Computed values

A neutral As atom on P's site in H-covered InP(001)-2×2 (one H on each dimer, 1.39 nm² cell) was studied in rev-vdW-DF2//r2SCAN+rVV10 (remark: r2SCAN+rVV10 missed its lab check), where its segregation energy from the ninth atomic layer to the top atomic layer (a covered site) (negative if favourable) equals 0.20 eV, its segregation energy from the ninth atomic layer to the top atomic layer (a threefold site next to one anion) (negative if favourable) equals -0.21 eV, its segregation energy from the ninth atomic layer to the third atomic layer (negative if favourable) equals -0.14 eV, its segregation energy from the ninth atomic layer to the fifth atomic layer (negative if favourable) equals -0.02 eV and its segregation energy from the ninth atomic layer to the seventh atomic layer (negative if favourable) equals -0.03 eV.